| Crystal | Symmetry | Case | Functional | Remark | Result |
|---|---|---|---|---|---|
| tetragonal Ta<sub>14</sub>Nb<sub>8</sub>HgBi<sub>4</sub> | P4/mmm | - | r²SCAN | - | formation energy 0.00 eV/atom |
| rhombohedral KErS<sub>2</sub> | R-3m | start: r²SCAN | GW (G0W0 from r2SCAN) | 4f levels left out | calculated band gap 4.16 eV |
| (011) monoclinic NiRhP<sub>6</sub> surface | C2/m | - | r²SCAN | - | surface energy 1.10 J/m2 |
| orthorhombic Sr<sub>2</sub>OSe | Pmmn | - | the study of doping limits (r2SCAN, against HSE06's band edges) | - | p-type doping limit above the valence-band top -0.17 eV; n-type doping limit below the conduction-band bottom -0.80 eV |